Au5Li6Na (Immm, no. 71), (103) surface plane
functional: DFT-r2SCAN
vacuum work function: 2.75 eV

Pb5Li2Cl12 (C2/m, no. 12)
functional: DFT-HSE06
calculated direct gap Eg^dir: 4.08 eV
calculated electronic band gap Eg with SOC included: 3.10 eV